Compound; Symmetry; Method; Calculated Eg^dir [eV]
hexagonal CaAgAs; P63mc; r2SCAN meta-GGA; 0.30